DFT results

Crystal & Symmetry & Method & Formation enthalpy [eV per atom] \\
\hline
CdCsAsSe3 & P21/c & r²SCAN+rVV10 & -0.8 \\